ordered NiGe₀.₂₅Si₀.₇₅ (Pm)
functional: SevenNet-0 (machine-learned potential)
bulk modulus B: 157 GPa

Co1 Ni1 O2 (R-3m)
functional: LAK
volume per atom: 10 Å³ per atom

C5 Si3 Ti2 (R3m)
functional: DFT-LDA
volume per atom: 11 Å³ per atom

SiSn (P-6m2)
functional: DFT (PBE)
bulk modulus B: 55 GPa

ordered Ba₀.₅Sr₀.₅F₂ (P4/nmm), +1% biaxial strain parallel to (001)
functional: HSE06@PBE
calculated smallest direct gap: 8.933 eV

KMn8O13 (R-3)
functional: PBE+U
maximum local spin moment: 4.040 μB

Ga1 N6 Sc2 Y3 (P2/m)
functional: DFT (r2SCAN)
electron band mass: 0.30 mₑ

ordered W₀.₅Mo₀.₅O₂ (Cm), P = 4 GPa
functional: PBE+D3(BJ)
a-axis length: 9.663 Å
unit-cell parameter b: 2.812 Å
c: 4.870 Å
density ρ: 8.753 g/cm^3
average nearest-neighbor distance: 2.029 Å
shortest Mo–neighbor distance in the first coordination shell: 2.038 Å

ilmenite-type MnGeO₃ (R-3), uniaxial [0001] strain of -3.6%, laterally clamped
functional: DFT (PBEsol)
calculated smallest direct gap: 1.116 eV

Cr1 N3 Nb1 Ti1 (P3m1)
functional: PET-OMat-S (machine-learned potential)
bulk modulus B: 245 GPa

EuMg2Bi2 (P-3m1)
functional: DFT (PBE)
remark: doubtful
electronic density of states near the Fermi level (within about 0.2 eV): 0.232 states/eV per atom
DOS spin polarization near EF: 91.53 %

In2 N1 P1 (P-4m2)
functional: PBE+D3(BJ)
elastic modulus C44: 41.32 GPa
Poisson's ratio from the Hill-averaged bulk and shear moduli: 0.326
calculated Vickers hardness (empirical relation): 5.186 GPa
polycrystalline longitudinal sound velocity: 4.891 km/s
isotropic aggregate VS: 2.485 km/s
θD from the mean sound velocity: 303.0 K

Hf1 N3 Ta1 Zr1 (P3m1), P = 20 GPa
functional: DFT (r2SCAN)
electronic density of states near the Fermi level (within about 0.4 eV): 0.328 states/eV per atom

Co2 Cu1 Ni2 (R3m), +1.5% biaxial strain parallel to (0001)
functional: DFT (PBEsol)
electronic density of states near the Fermi level (within about 0.2 eV): 1.078 states/eV per atom
DOS spin polarization near EF: -69.02 %
maximum local spin moment: 1.598 μB

Al1 Ga1 In2 N4 (P-42m)
functional: MACE-MPA-0 (machine-learned potential)
bulk modulus B: 132 GPa

TiO2 (P42/nmc)
functional: HSEsol
calculated band-gap energy: 3.9 eV
experiment: TiO2 (phase not stated): band gap 3.05 eV (above 800 K)